According to HSE06 hybrid DFT, K₂SnHfSe₄ (Imma, No. 74) has a calculated band-gap energy of 0.94 eV.
At the TASK level, PtPbH6 (R-3m) shows a direction-averaged hole mass mh (harmonic mean) of 1.085 m0.
At the HSE06 hybrid DFT level, HfZr₂CrC₄ (C2/m, No. 12) (on the lattice of HfTi2CrC4) shows a magnetization M of 0.23 μ_B/atom.
According to SevenNet-l3i5 (machine-learned potential), TiV₂NbO₈ (P2/m, No. 10) has an atomic volume of 11.1 Å^3/atom.
At the SCAN level, hcp tantalum (P6₃/mmc, No. 194) shows an average DOS within approximately ±0.2 eV of the Fermi level of 1.204 states/eV per atom and an average Fermi velocity of 5.201 10⁵ m/s.
At the DFT (PBEsol) level, TiCo5Al4 (P4/mmm) shows an atomic volume of 11.6 Å^3/atom.
According to r²SCAN+D3(BJ), TiSeS₄ (P2/m, No. 10) has an atomic volume of 20.2 Å^3/atom.
According to PET-OMAD-S (machine-learned potential), Y₅N (R3̄m, No. 166) has a stiffness matrix element C44 of 19.33 GPa, a VRH Poisson's ratio of 0.254, a speed of sound (longitudinal, polycrystalline) of 4.197 km/s, a polycrystalline transverse sound velocity of 2.409 km/s and an elastic Debye temperature θD of 271.0 K.
At the DFT (PBEsol) level, ordered W₀.₇₅Mo₀.₂₅O₃ (Pmm2, No. 25) (-0.5% biaxial strain in the (010) plane) shows a total energy per atom referenced to zero strain of 0.660 meV atom⁻¹ and a mean in-plane stress (negative in compression) of -1.226 GPa.
At the DFT-LDA level, MoIr₃Pt₂ (C2/m, No. 12) shows a calculated band-gap energy of 0.00 eV.
According to HSE06 hybrid DFT, RbPbRhF₆ (F4̄3m, No. 216) (on the lattice of RbBaRhF6) has a ⟨dNN⟩ of 2.185 Å and a mean distance between the lead site and the 12 closest atoms of 2.950 Å.
According to WC, iron mononitride (I4/mmm, No. 139) has a calculated band-gap energy of 0.00 eV.